Simulation summary

[r²SCAN+U] CrFeLaCaO₆ in No. 7: rate of change of the band gap with pressure = -2.9 meV/GPa, theoretical band gap volume deformation potential = 0.54 eV, theoretical logarithmic volume derivative of the minimum direct bandgap = 0.57 eV, log-log slope of magnetic moment versus volume = 0.20, bulk modulus of elasticity = 186 GPa